Simulation summary

Compound & Space group & Method & Remark & Result \\
\hline
iron platinum rhodium germanide (FePtRhGe) & F-43m, #216 & HSE06 hybrid DFT & doubtful: the run may have ended in a false, metastable or unconverged electronic or spin state & lowest optical phonon frequency at Γ (imaginary shown as negative) -239.5 cm-1 \\
BaSr3Cl4F4 & I4mm & DFT (PBEsol) & - & calculated band-gap energy 4.3 eV \\
intermetallic Ru4AlGa3 & Im-3m, #229 & r2SCAN meta-GGA & - & speed of sound (longitudinal, polycrystalline) 6.141 km/s; vt (polycrystal) 3.317 km/s; Debye temperature derived from elastic moduli 463.6 K \\
SrGaAlS4 & P4/nbm & r2SCAN meta-GGA & - & electron band mass 0.40 m_0 \\